Computed values

SCAN+rVV10 gives a neutral vacant germanium site in Hf₄GeSi [I422] (24-atom supercell, elemental reference states) (remark: doubtful: it includes the strain energy of another functional's geometry) an energy of formation of 3.9 eV.
r²SCAN gives a (101) film of Hf3Zn2In (about 12 Å thick ({301} on the underlying tetragonal axes), with Al for the outermost Zn) a calculated band gap of 0.0 eV.
r²SCAN predicts that Mg8S6TeSe [I-42m] has an E_f of -1.5 eV/atom.
LDA predicts that MgGaAlSe2S2 [C2] has an average electron effective mass of 0.24 m0.
HSE06 predicts that the (001) surface of Hf2TiO6 [P42/mnm] (9.4 Å film) has a calculated band gap of 4.5 eV.
GAM gives neutral oxygen at an interstitial site in TlGeVCl₆ [P312] (27-atom supercell, elemental reference states) (remark: doubtful: it includes the strain energy of another functional's geometry) an energy of formation of 0.8 eV.
HSE06 predicts that Zn5CdBe2S4Te4 [Cm] has a mean bond length at the Cd site for 4-fold coordination of 2.599 angstrom and a mean bond length at the Zn site for 4-fold coordination of 2.499 angstrom.
PET-OMat-S (machine-learned potential) gives the (100) InAl₂AsSb₂ surface [Imm2] (10.8 Å thick layer) a surface energy γ of 0.5 J m-2.
r²SCAN predicts that a neutral thallium interstitial in thallium aluminum molybdate (TlAlMo₂O₈) [P3̄m1] (36-site supercell) has a total spin magnetic moment of the cell of 1 μB and a maximum local spin moment of 0.112 μB.
LDA gives P substituting for C in SrMo2Si2C [P4/mmm] (1 in 4) a density of states within about 0.4 eV of the Fermi energy of 0.537 states/eV per atom.
HSE06 predicts that the (101) Sc₄Zn surface [I4/mmm] (12.7 Å thick layer) has a calculated band gap of 0.0 eV.
HSE06 predicts that a lead substitutional on indium (9-fold site) in AgIn₅ [I4/mcm] (1/20 substitution) has a density of states within about 0.4 eV of the Fermi energy of 0.385 states/eV per atom.
LDA gives Mn substituting for Cu in CuAsSe2 [Pnma] (12.5% Mn) (remark: doubtful: the moment doesn't fit the electron count, so bands are partly filled on this k-mesh) a total spin magnetic moment of the cell of 4.946 μB and a maximum local spin moment of 3.972 μB.
r²SCAN predicts that a neutral vacant barium site (site 2 of 2) in Ba₃Rh₂BiO₉ [P3̄m1] (30-site supercell) has a mean outward displacement of first-shell atoms from the defect site of 0.053 angstrom and a displacement d_max of the most displaced host atom of 0.155 angstrom.
HSE06 gives Mg₄Co [C2/c] a density of states within about 0.4 eV of the Fermi energy of 0.326 states/eV per atom, a DOS spin polarization near E_F of -12.34 % and a maximum local spin moment of 1.738 μB.
PBEsol predicts that a neutral Cd vacancy in ZrCd [P4/nmm] (36-atom cell) has a density of states within about 0.4 eV of the Fermi energy of 0.739 states/eV per atom.
LDA gives V substituting for Cd (site 3 of 4) in Cd4Hg3Te7 [C2] (1 in 8) (remark: doubtful: the moment doesn't fit the electron count, so bands are partly filled on this k-mesh) a calculated HOMO-LUMO gap of 0.000 eV.
SevenNet-l3i5 (machine-learned potential) gives BaGe₇As₃P₉ [P1] a polycrystalline shear modulus in the Voigt-Reuss-Hill approximation of 17.40 GPa, an aggregate Young's modulus Y (VRH) of 44.21 GPa, a maximum zone-centre vibrational frequency of the computational cell of 407.9 1/cm, a mixing energy relative to BaGe₇P₁₂ and BaGe₇As₁₂ in the R3̄ structure of 12.54 meV/atom, a polycrystalline Poisson's ratio ν (Hill average) of 0.270 and a polycrystalline P-wave velocity of 3.657 km s⁻¹.
HSE06+D3(BJ) predicts that PtBr₂I₂ [P1̄] has a calculated widest gap in the density of states around E_F of 1.635 eV and a calculated HOMO-LUMO gap of 1.635 eV.
PBEsol predicts that CaRu₂O₆ [P3̄1m] has a calculated HOMO-LUMO gap of 0.000 eV.
PBEsol predicts that the (100) Y₂Pd₂Au surface [P4/mbm] (3.7 Å thick layer) has a surface energy γ of 1.4 J m-2.
M06-HF predicts that Na₁₀CuAgAs₄ [P2/m] has a median photon energy of the optical transitions of 7.932 eV.
r²SCAN predicts that Pt₃Ag₂ [P3̄m1] has a unit-cell parameter a of 2.766 angstrom, a lattice constant c of 11.99 angstrom, a crystal density of 16.74 g/cm^3, a nearest-neighbor distance averaged over all atoms of 2.766 angstrom and a shortest nearest-neighbor distance of 2.766 angstrom.
HSE06 gives the (110) TiPdNiAl surface [F4̄3m] (12.8 Å thick layer) (remark: doubtful: it includes the strain energy of another functional's geometry) a surface energy γ of 1.7 J m-2.
HSE06 gives Hf2Zr3Al [Amm2] a calculated band gap of 0.0 eV.
r²SCAN predicts that Mg₂PdIn [P4/mmm] has a density of states within about 0.4 eV of the Fermi energy of 0.317 states/eV per atom.
PBEsol gives Mn₃Ga₂Al [Cmmm] a polycrystalline P-wave velocity of 6.005 km s⁻¹, a transverse wave speed c_T in a polycrystalline solid of 3.364 km s⁻¹ and a Debye temperature from elastic constants of 477.3 K.
LDA predicts that a neutral bromine-on-chlorine antisite defect in SnClBr [Pnma] (24-atom supercell, elemental reference states) has an energy of formation of 0.3 eV.
PBEsol+DMFT predicts that MnCuZn₂ [Pmmm] has a calculated band gap of 0.0 eV.
PET-MAD-S 1.6+D3(BJ) (machine-learned potential) predicts that Li₂ZnSiS₂Te₂ [C2] has a bulk elastic modulus of 41 GPa.
HSE06 predicts that In substituting for Ge in Sn2GeSi2 [P-1] (1 in 6) has a calculated HOMO-LUMO gap of 0.000 eV.
HSE06 gives Mn6Co6WGe5 [P-62m] (far pair) (remark: doubtful: the cell, or its vacuum, may be too small for this result) a total spin magnetic moment of the cell of 51.8 μB.